According to HSE06, the V_O-C_Al associate in alpha-aluminium oxide (charge 0, spin 1/2, about C1 symmetry, nucleus: O with 1 C at 1.47 Å and 3 Al at 1.90 to 2.21 Å, 1.47 Å from the atom with the most spin) (remark: this charge is never the stable one) has a p contribution to the site's PAW-sphere spin magnetisation of 0.025 electrons.
According to HSE06, Cu on Si's site in α-quartz SiO2 (space group P3221) (charge 0, spin 3/2, about C2 symmetry, nucleus: O with 1 Si at 1.63 Å and 1 Cu at 1.78 Å, 1.78 Å from the atom with the most spin, mean of 2 alike) has a p contribution to the site's PAW-sphere spin magnetisation of 0.351 electrons.
According to HSE06, the Si_Hf-C_O associate in m-hafnium dioxide (charge +1, spin 1/2, on the O site with 4 Hf at a mean 2.20 Å, about C1 symmetry, nucleus: O with 1 C at 1.44 Å and 3 Hf at 2.12 to 2.37 Å, 1.44 Å from the atom with the most spin) (remark: this charge is never the stable one) has a p contribution to the site's PAW-sphere spin magnetisation of 0.077 electrons.
At the HSE06 level, Ge on N's site in beta-Si3N4 (space group P63/m) (charge +2, spin 1/2, on the N site with 3 Si at a mean 1.73 Å, about C1 symmetry, nucleus: N with 3 Si at 1.70 to 1.75 Å, 2.83 Å from the atom with the most spin) (remark: this charge is never the stable one) shows a p contribution to the site's PAW-sphere spin magnetisation of 0.071 electrons.
At the HSE06 level, Ir_Ga in monoclinic InGaZnO4 (IGZO) (space group #10) (Ga and Zn ordered in rows, charge +3, spin 1/2, about Cs symmetry, nucleus: O with 1 Ir at 1.79 Å, 1 Ga at 2.10 Å and 1 Zn at 2.22 Å, 1.79 Å from the atom with the most spin, mean of 2 alike) shows a p contribution to the site's PAW-sphere spin magnetisation of 0.121 electrons.